Simulation summary

DFT-r2SCAN gives Ca$_2$Mn$_2$P$_2$N in C2/m a Ca 3d partial density of states at the Fermi level per eV per Ca atom of 0.059, a Mn 3d partial density of states at the Fermi level per eV per Mn atom of 0.30, a P 3p partial density of states at the Fermi level per eV per P atom of 0.21 and a N 2p partial density of states at the Fermi level per eV per N atom of 0.086.
r²SCAN+U predicts that Ni$_2$PtF$_8$ in C2/m has an elastic constant C$_{46}$ of -5.0 GPa.